First-principles data

We ran PBEsol on SiO2 [Ima2] (+0.75% biaxial strain in the (100) plane) and found that its longest O bond length in the first coordination shell is 1.622 angstrom and its relative change in the (100) interplanar spacing is -0.650 %.

When orthorhombic O4TaTi [Cmmm] (under 10 GPa) is calculated with PBEsol, the longest O bond length in the first coordination shell is 2.009 angstrom and the relative volume change is -3.965 %.

We ran PBEsol on orthorhombic Nb2O10TaV [Amm2] (+2% isotropic strain within the (100) plane) and found that its longest O bond length in the first coordination shell is 2.000 angstrom and its relative change in the (100) interplanar spacing is -0.125 %.

We ran r2SCAN on orthorhombic O8Ru3Ti [Immm] and found that its longest O bond length in the first coordination shell is 2.012 angstrom.

When Ta3VO10 [Pm] (+3% biaxial strain in the (001) plane) is calculated with r2SCAN, the longest O bond length in the first coordination shell is 2.195 angstrom and the relative change in the (001) interplanar spacing is -2.358 %.

We ran PBE on orthorhombic BaO3Ti (under 9 GPa) and found that its longest O bond length in the first coordination shell is 1.982 angstrom and its relative volume change is -7.252 %.

We ran PBEsol on orthorhombic BaO2S2SrZn2 [Amm2] (-2.25% isotropic strain within the (001) plane) and found that its longest O bond length in the first coordination shell is 1.967 angstrom and its relative change in the (001) interplanar spacing is 1.980 %.

When monoclinic GeIn2O7Si [Cm] (+1.2% isotropic strain within the (010) plane) is calculated with PBE, the longest O bond length in the first coordination shell is 1.774 angstrom and the relative change in the (010) interplanar spacing is -1.328 %.

When orthorhombic O4TiW [Cmmm] (-2% isotropic strain within the (010) plane) is calculated with PBE, the longest O bond length in the first coordination shell is 2.027 angstrom and the relative change in the (010) interplanar spacing is 0.814 %.

When Ge2N2O [Cmc21] (-3% biaxial strain in the (010) plane) is calculated with PBE, the longest O bond length in the first coordination shell is 1.785 angstrom and the relative change in the (010) interplanar spacing is 1.218 %.

When monoclinic ordered Sn0.5Si0.5O2 [P2] (under 3 GPa) is calculated with PBEsol, the longest O bond length in the first coordination shell is 1.939 angstrom and the relative volume change is -18.15 %.

When BiNbO4 [Cmmm] (at 16 GPa) is calculated with PBEsol, the longest O bond length in the first coordination shell is 2.010 angstrom and the relative volume change is -7.911 %.